{"compound": "α-cristobalite SiO2(101) with 4.9 single silanols per nm²", "system": "gain peak (mostly the antisymmetric deformation of CH3 bonded to N) in the infrared difference spectrum (after less before, reacting groups only, field normal to the surface, 20 cm-1 line width) of the step O-H* + HfCp(NMe2)3 → O-Hf(NMe2)3* + CpH, 1.6 nm² cell", "method": "r²SCAN+rVV10", "remark": "not checked against measurements; the product may have lower forms", "gain in integrated IR intensity per cell, taken as that of one line of matching height [km/mol]": 15}